DFT-LDA gives InGa3AsSb3(11-20) [R3m] (6.5 Å thin film) a calculated band gap of 0.24 eV.

DFT-LDA gives Si substituting for Ga in Y3GaN [R-3m] (substituted fraction x = 1/7) a density of states within about 0.4 eV of the Fermi level of 0.389 states/eV per atom.

PBEsol+U predicts that N substituting for O (4-fold site) in sodium uranate(V) (NaUO3) [Pnma] (substituted fraction x = 1/24) has a net spin moment of the cell of 9 μB and a largest spin moment on one atom of 0.940 μB.

vdW-DF-C09 gives RbC [Pnma] a calculated widest gap near the Fermi level of 3.587 eV and a calculated gap between filled and empty levels of 3.587 eV.

r2SCAN+SOC gives neutral antisite Y on the In sublattice (site 1 of 4) in MgY2In9 [P4/mmm] (24-atom supercell, referenced to the pure elements) (remark: doubtful: it includes the strain energy of another functional's geometry) a defect formation energy of -0.89 eV.

DFT-LDA gives SrAuIn2Ge [I4mm] a density of states within about 0.4 eV of the Fermi level of 0.290 states/eV per atom.

r2SCAN meta-GGA predicts that the (100) surface of alpha-V2O5 [Pmmn] (7.1 Å film) has a surface energy of 0.52 J/m².

DFT (PBEsol) gives Ga substituting for Al in MAX-phase Ti2AlN (substituted fraction x = 1/8) a substitution energy of -0.19 eV.

HISS gives CrCoNiPt [Pmmm] (remark: doubtful) a shear modulus (Hill average) of 49.57 GPa, a Young's modulus (Hill average) of 132.5 GPa, a Poisson's ratio (Hill average) of 0.337, a longitudinal speed of sound in a polycrystal of 4.334 km/s, a transverse speed of sound in a polycrystal of 2.149 km/s and an elastic Debye temperature of 297.2 K.

optB86b-vdW predicts that LaNiCuAl2(100) [P4/nmm] (10.6 Å thin film) has a density of states within about 0.2 eV of the Fermi level of 0.822 states/eV per atom.

HISS predicts that Zr3Te [P4/mmm] has a calculated band gap of 0.00 eV.

PET-OMat-S (machine-learned potential) gives a neutral missing Nb atom in half-Heusler NbIrGe [F-43m] (24-atom supercell, referenced to the pure elements) a defect formation energy of 3.97 eV.

rev-vdW-DF2 predicts that Zr3TiPd12 [P-3m1] has a density of states within about 0.4 eV of the Fermi level of 0.292 states/eV per atom.

r2SCAN meta-GGA gives Pt substituting for Ir in IrAl6Si2 [P31m] (1 in 6) a substitution energy of 0.07 eV.

MACE-MPA-0 (machine-learned potential) gives Cd substituting for Ag (site 2 of 3) in Pt3Ag5 [P4/mmm] (substituted fraction x = 1/20) a substitution energy of -0.51 eV.

r2SCAN+D3(BJ)-ATM gives the (010) surface of LaYSc2O6 [Pmn21] (11.5 Å film) an electron affinity of 1.72 eV.